Simulation summary

| compound | symmetry | system | method | remark | result |
|---|---|---|---|---|---|
| amorphous HfO2 with 6.7 OH/nm² | - | reaction O-[C3H9Si]* + Hf(NMe2)4 → O-Hf(NMe2)3* + [C3H9Si]NMe2 (Hf(NMe2)4 = tetrakis(dimethylamido)hafnium) at a full inhibitor layer of (dimethylamino)trimethylsilane (bound by SiMe3(NMe2) + H* → SiC3H9* + C2H7N; 2.5 per nm²), less one molecule per cell,, surface cell area 1.19 nm², p = 10 Pa | transition-state theory on rev-vdW-DF2//r²SCAN+rVV10 | not checked against measurements; from a constrained structure, not a true saddle; one patch of a glass that a learned potential made; other bonds change too; with estimated vibrations | log10 of the forward rate constant from the adsorbed state (s⁻¹) at 250 °C -8.2 |
| P63mc phase of ZnO incorporating 2.6×10²¹ H atoms per cm³ in place of 6.25% of its O atoms | - | ordered neutral dopants, r2SCAN lattice parameters of the pristine host, site symmetry 3m, spin-orbit coupling neglected | LAK on r²SCAN geometries | not checked against measurements; another form is close in energy, and other methods may prefer it | doping-induced valence band edge shift (aligned at the host cores) -0.047 eV; Bloch spectral weight of the VB edge 77 %; H-projected weight of the valence-band edge 0.0 %; host-core-aligned shift of the conduction band minimum (CBM) with doping 0.368 eV; Bloch character retained by the conduction band edge 91 %; CBM weight on H 4.3 % |
| one Au atom on free-standing monolayer 1H-WSe2 with two neighbouring Se vacancies in the upper face | - | at the transition state for passing through | r²SCAN+rVV10 | - | signed height from the midplane of the layer, positive above -1.81 Å; Bader charge of Au -0.26 e; Au magnetic moment (Hirshfeld) 0.07 μ_B; total magnetization 1 μ_B; nearest-neighbour Au–Se distance 2.33 Å; nearest-neighbour Au–W distance 2.64 Å |
| cubic ZnS (zinc sulfide) | F-43m | slip by 1/6[11-2] on the (111) plane, glide set, p = 2×10²⁰ cm⁻³ | r²SCAN | - | modulus of the Burgers vector for this slip 2.201 Å |
| the Σ3 (44-5)/(-2-27)[1-10] asymmetric tilt grain boundary in fcc Ir | - | - | PBEsol + Landauer transport | the same calculation in r2SCAN missed its lab check | specific resistance 0.549 fΩ m²; average reflection probability R for electrons incident from the (44-5) grain 50.7 %; average reflection probability R for electrons incident from the (-2-27) grain 53.8 %; G/A (Landauer) 0.9518 ×10¹⁵ S/m² |
| interstitial H in amorphous In-Ga oxide (In:Ga = 3:1) | - | 180-atom sample no. 3, Fermi level at the conduction band minimum, against ½H2 | HSE06 (relaxed in HSE06) | a learned potential made the glass; not checked against measurements | lowest defect formation energy over all sites, charge state +1 -1.33 eV; formation energy at the most stable site in charge state -1 (hydride only at charge -1) 1.18 eV; formation energy at the energetically preferred site for a hydroxyl beside a pair of trapped electrons, net charge -1 0.62 eV |
| cubic BN (boron nitride) | F-43m | interstitial Ta atom | DD-RSH-CAM | a lower state may be missing; spin-orbit coupling matters here, and is left out; less sure for a partly filled d or f shell; an unsure finite-size correction; the guest may have taken a host atom's site; this method missed its lab check | (5+/4+) level relative to the valence band maximum 0.99 eV; (5+/4+) level's depth below the conduction band minimum 5.56 eV |
| reaction MoH2Cp2* + O* → MoH2(cyclo[CCHCHCHCH])(Cp)* + OH* on Mo(110) | - | - | harmonic transition-state theory on rev-vdW-DF2 | this method missed its lab check on barriers | log10(k_rev/s⁻¹) at 300 °C, per site at unit coverages 1.3 |